Computed values

As₂₃Se₂S₂₄Br₂₃ (space group P1) by HSE06+D3 => atomic volume 24.6 Å3/atom
YAl₃C₃ (space group R3m) by r²SCANh => atomic volume 12.5 Å3/atom
LiPt₄Cu₇ (space group P2/m) by DFT-r2SCAN => atomic volume 12.8 Å3/atom
Ca₃Cu₄MgN₄ (space group P-4m2) by DFT-r2SCAN => atomic volume 14.3 Å3/atom
Sc₂₃Ga₇Sn₂O₄₈ (space group P1) by DFT-HSE06 => atomic volume 11.6 Å3/atom
CrPSe₃ (space group C2/m) by DFT-r2SCAN => atomic volume 24.0 Å3/atom
Li₁₀PbHg₅Sn₄Te₂₀ (space group I222) by r²SCAN+rVV10 => atomic volume 32.4 Å3/atom
GaTeI (space group Pnnm) by r²SCAN+D4 => atomic volume 35.5 Å3/atom